Calculated properties

Task: estimate the RPBE//rev-vdW-DF2 result for CHOH on Mo(321) with preadsorbed ethylbenzene (1.2 molecules/nm²) (1.67 nm² cell, PhEt: ethylbenzene) (remark: the same calculation in rev-vdW-DF2 missed its lab check on clean surfaces).
Answer: formation energy relative to CH4(g), H2O(g) and H2(g) 1.56 eV

Task: estimate the HSE06 ΔSCF on r²SCAN geometries result for a Ga atom (with a share of the trapped electrons; neighbours O at 1.86, 1.87 and 1.94 Å; nearest metal Ga at 2.41 Å; 3.94 Å from the defect) at interstitial H (charge -1; as a hydroxyl; nearest metals Ga at 2.4 Å, Ga at 2.5 Å, Ga at 2.6 Å, Ga at 3.1 Å and Ga at 3.2 Å) in a-Ga-Zn-O (cation ratio Ga:Zn = 5:1) (remark: not checked against measurements; a learned potential made the glass; metals trap two of the electrons; includes a lasting rearrangement of the glass; without the cell's charged background, about 0.2 eV higher per unit of positive charge).
Answer: ΔE_B(Ga 2p) with respect to the pristine-film Ga average -0.35 eV

Task: estimate the HSE06 ΔSCF on r²SCAN+rVV10 geometries result for a C atom (bonded to H and 2 C, and to Ga of the surface) of intact adsorbed MgCp2 on clean GaAs(110) (adsorbate coverage of 0.74 per nm²) (remark: not checked against measurements; partly dissociated, with a bond stretched by over 18%).
Answer: C 1s binding energy shift relative to C bonded to H, 2 C and Mg in gas-phase MgCp2 -1.01 eV

Q: What does rev-vdW-DF2 give for adsorbed CH3 on Ir(111) with preadsorbed PF3 at 2.9 per nm² (simulation cell of 1.03 nm² in the surface plane)?
A: The q_ads (Bader) is -0.10 e, the adsorption-induced work function change is -0.12 eV and the highest unscaled harmonic adsorbate frequency ω_max is 3019 cm-1.

Q: What does transition-state theory on rev-vdW-DF2//r²SCAN+rVV10 give for the ligand transfer F* + SiCl3(CH3) → Cl* + SiFCl2(CH3), which hands Cl to a top Al atom (originally bonded to 2 O and 2 F) on (0001) surface of fluorinated α-Al2O3, 10.2 F atoms/nm² (lateral cell area of 1.37 nm²) (remark: r2SCAN+rVV10 missed its lab check on barriers; the barrier may be largely the molecule's release from another site; the starting site has a lower form)?
A: The log10 of the rate per vacant site in s⁻¹ for barrier crossing from the gas phase, 1 Torr and 150 °C is -2.0, the log10 of the rate per vacant site in s⁻¹ for barrier crossing from the gas phase, 1 Torr and 250 °C is -1.5, the log10 of the rate per vacant site in s⁻¹ for barrier crossing from the gas phase, 1 Torr and 350 °C is -1.2, the log10 k (k in s⁻¹) at 150 °C, starting from the adsorbed state is 6.0, the log10 k (k in s⁻¹) at 250 °C, starting from the adsorbed state is 7.2 and the log10 k (k in s⁻¹) at 350 °C, starting from the adsorbed state is 8.0.

Task: estimate the binary-encounter-Bethe (BEB) theory on G0W0 levels//ωB97X-D3(BJ) result for gaseous MnCpF (name: (cyclopentadienyl)fluoromanganese) (remark: not checked against measurements).
Answer: total electron impact ionisation cross-section at 70 eV 15.8 Å², total electron impact ionisation cross-section at 100 eV 15.9 Å², total electron impact ionisation cross-section at 200 eV 13.3 Å², total electron impact ionisation cross-section at 500 eV 8.22 Å² and total electron impact ionisation cross-section at 1000 eV 5.10 Å²

Q: What does r²SCAN ΔSCF on r²SCAN+rVV10 geometries give for a surface O atom (bonded to H and 2 Hf, and to Ta of the adsorbate; donating an H bond to O; 0.5 Å below the adsorbate-free surface's top heavy atom) beside the adsorbed product of the step O-H* + Ta(NMe2)5 → O-Ta(NMe2)4* + HNMe2 on (001)-oriented monoclinic HfO2 after surface hydroxylation (7.6 × 10¹⁴ OH/cm² in bridging sites) (adsorbate coverage of 0.95 per nm²) (remark: its lab check passed, but had no case like this; the product may have lower forms)?
A: The E_B(O 1s) (adsorbate-free surface E_vac = 0, calibrated to one experimental line) is 536.75 eV, the ΔE_B(O 1s) relative to the substrate line is 1.44 eV, the initial-state term of ΔE_B(O 1s) relative to the substrate line is 0.78 eV and the final-state relaxation term in BE(O 1s) − BE(substrate O 1s) is 0.66 eV.

Task: estimate the DFT-r2SCAN result for a nitrogen–carbon defect pair (NGe–CGe) in Ge (at the measured lattice, charge -1, C3v symmetry, local vibrational mode: the 2nd highest of 3, 2-fold degenerate) (remark: a nearby empty level may soften the modes too much; the cell may be too small).
Answer: mode frequency (harmonic) 562 cm-1, ω_harm (64-site cell, 1 k-point) 580 cm-1 and harmonic wavenumber after ¹⁴N → ¹⁵N isotopic substitution at the defect N atom 545 cm-1

Q: What does r²SCAN+rVV10//rev-vdW-DF2 give for the surface reaction ZrF4* + AlI2* → AlFI2* + ZrF3* on Al-terminated D0_23-ZrAl3(110) (remark: the same calculation in rev-vdW-DF2 missed its lab check)?
A: The reaction barrier referenced to the separately adsorbed reactants is 0.90 eV.

Q: What does PBEsol on HSE06 geometries give for a vacancy–sulfur defect pair (VP–SP) in InP (charge +1, spin 1/2, about C1 symmetry, nucleus: P with 4 In at 2.55 to 2.57 Å, 2.57 Å from the atom with the most spin) (remark: this charge is never the stable one)?
A: The integrated spin magnetization in the atom's Voronoi volume is 0.058 electrons.

Task: estimate the r²SCAN on HSE06 geometries result for selenium at the oxygen position (SeO) in m-ZrO2 (charge -1, spin 1/2, on the O site with 3 Zr at a mean 2.09 Å, about C1 symmetry, nucleus: Zr with 7 O at 2.06 to 2.29 Å, 3.13 Å from the atom with the most spin) (remark: hardly checked against measurements for such a metal; the orbital term is left out, and may be large; the isotropic part lacks core polarization; in a test radical the isotropic part was over 25% off the all-electron value).
Answer: ⁹¹Zr dipolar hyperfine term T (A∥ = a_iso + 2T) -6.12 MHz

Q: What does r²SCAN on HSE06 geometries give for a fluorine–aluminum defect pair (FO–AlGe) in quartz-type GeO2 (charge +1, spin 1/2, about C1 symmetry, nucleus: O with 1 Al at 1.69 Å and 1 Ge at 1.73 Å, 2.76 Å from the atom with the most spin) (remark: HSE06, which gave the structure, may spread the hole too far; in a test radical the isotropic part was over 25% off the all-electron value)?
A: The a_iso(¹⁷O) is -16.5 MHz and the anisotropic ¹⁷O hyperfine coupling constant b (A∥ = a + 2b) is -21.4 MHz.

Q: What does LAK on r²SCAN geometries give for GaAlAs2 (P-4m2) with C on 6.25% of the As sites (1.4×10²¹ cm⁻³) (ordered alloy, periodic array of neutral dopants, at the undoped r2SCAN lattice, no spin-orbit coupling) (remark: the same calculation in HSE06 missed its lab check)?
A: The upward shift of the absorption onset energy is 0.110 eV, the optical effective mass of holes m*_opt is 0.542 m₀ and the unscreened plasma energy ħω_p is 1.87 eV.

Task: estimate the LAK on r²SCAN geometries result for an O atom (bonded to 4 In at 2.09 to 2.31 Å) in a-In-Zn-O (cation ratio In:Zn = 1:2) (melt-quench model no. 6, without defects) (remark: such values missed their lab check; a learned potential made the glass).
Answer: C_Q (e²qQ/h) of ¹⁷O 1.92 MHz

Q: What does DFT-r2SCAN give for an O atom (bonded to 3 In and 1 Ga; 3.55 Å from the defect) at interstitial H (charge -1; as a hydroxyl; nearest metals In at 2.1 Å, In at 2.4 Å, In at 2.4 Å, In at 2.7 Å and In at 2.8 Å) in amorphous In-Ga oxide (In:Ga = 2:1) (remark: such values missed their lab check; a learned potential made the glass; the structure isn't a minimum in HSE06; it may ionize in a larger cell; metals trap two of the electrons, and in HSE06 such forms are almost never as stable as charge +1)?
A: The C_Q (e²qQ/h) of ¹⁷O is 1.48 MHz and the asymmetry parameter η of the electric field gradient tensor is 0.33.

Task: estimate the DFT-HSE06 result for vanadium at the titanium position in rutile TiO2 (P42/mnm) (charge -1, spin 1, about D2h symmetry, nucleus: V with 6 O at 2.00 to 2.01 Å, part of the defect and with the most spin) (remark: transition-metal guests' couplings missed their lab check; the orbital term is left out, and may be large).
Answer: isotropic ⁵¹V hyperfine coupling constant -122 MHz and b(⁵¹V) (A_∥ = a + 2b) 30.8 MHz

Q: What does optB88-vdW on rev-vdW-DF2 geometries give for an ordered monolayer of the carboxylic acid C13H23F3O2 (R-COOH → RCOO* + H*, R = 12,12,12-trifluorododecyl, H* on a surface anion) on clean AlN(10-10) surface (molecules packed at 3.24 per nm², 1 to a cell) (remark: not checked against measurements)?
A: The average reaction energy per adsorbate (uncoated surface and gas as reference, negative = favourable) is -6.03 eV.

Q: What does binary-encounter-Bethe (BEB) theory on G0W0 levels//ωB97X-D3(BJ) give for gaseous GaMe3(py) (name: trimethyl(pyridine)gallium) (remark: not checked against measurements)?
A: The total electron impact ionisation cross-section at 10 eV is 0.394 Å², the total electron impact ionisation cross-section at 12 eV is 1.42 Å², the total electron impact ionisation cross-section at 15 eV is 4.37 Å², the total electron impact ionisation cross-section at 20 eV is 10.2 Å², the total electron impact ionisation cross-section at 30 eV is 18.6 Å² and the total electron impact ionisation cross-section at 50 eV is 25.4 Å².

Q: What does r²SCAN on r²SCAN+rVV10 geometries give for the reaction Hf-O + HCl → Hf-Cl + H-O of one molecule with one Hf-O bond in amorphous HfAl2O5 (lowest found in a search over such bonds) (remark: the same calculation in r2SCAN+rVV10 missed its lab check on reaction energies; a learned potential made the glass; the search is unsure in glasses with a metal; the attacked bond doesn't fully break)?
A: The energy of reaction from the separated gas molecule and glass, negative when energetically favored is -0.36 eV.

Task: estimate the DFT-PBEsol result for the band of the Si-O stretch of O bonded to Hf and Si (mixed with the Hf-O stretch of O bonded to Hf and Si; one mode per cell) at the reacting site before the step O-HfBr3* + H2S → O-HfBr2(SH)* + HBr (earlier: HfBr4 binds at O-H and loses Br as HBr) on α-cristobalite SiO2(101) surface with 4.9 single silanol groups per nm² (lateral cell size 1.6 nm²) (remark: such values missed their lab check in r2SCAN+rVV10).
Answer: harmonic normal-mode frequency 1003 cm-1

Q: What does PW6B95-D3(BJ)//ωB97X-D3(BJ) give for the protolytic elimination of HCl from SnCl4 + CH3CH2OH to form Sn(CH3CH2O)Cl3 in the gas phase?
A: The ΔH_r(T = 298 K) is 48.9 kJ mol⁻¹.

Q: What does DFT-HSE06 give for N substituting for O near the a-Al2O3/a-InGaZnO4 interface (a-Al2O3 side, 0.4 Å from interface 2, local coordination 2 Al + 2 In) (remark: one site in one model; a metastable level; includes a wider rearrangement of the stack; not converged with the cell's size; this method missed its lab check)?
A: The defect level (+3/+2) above E_V of a-InGaZnO4 is 1.55 eV, the (+3/+2) charge transition level below the CBM of amorphous InGaZnO4 is 1.08 eV, the defect level (+3/+2) above E_V of a-Al2O3 is 1.40 eV and the (+3/+2) charge transition level below the CBM of amorphous Al2O3 is 4.04 eV.

Q: What does HSE06 on r²SCAN geometries give for Ta_Zn-doped MgZnO2 (Pmc21) at 6.25% site fraction, 1.3×10²¹ Ta/cm³ (ordered (non-random) alloy, ordered array of neutral dopants, undoped-host r2SCAN cell, site point group Cs, SOC off) (remark: not checked against measurements; another form is close in energy, and other methods may prefer it; its carriers are neither clearly free nor bound)?
A: The calculated center of gravity of the in-gap impurity band relative to the valence-band maximum is 3.09 eV, the calculated E_min − E_VBM for the impurity band in the gap is 2.78 eV, the calculated in-gap impurity band maximum above the valence band edge is 3.15 eV, the in-gap impurity band filling is 100 %, the projection of the in-gap impurity band onto the Ta atom is 4 % and the total projected weight of the in-gap impurity states on Ta's neighbors is 2 %.

Q: What does PBEsol on r²SCAN geometries give for Bi-for-Ti substitution in amorphous Ti42Si8N50 (average over sites) (remark: not checked against measurements; a learned potential made the glass)?
A: The E_sub (vs. bulk Bi and bulk Ti) is 4.88 eV.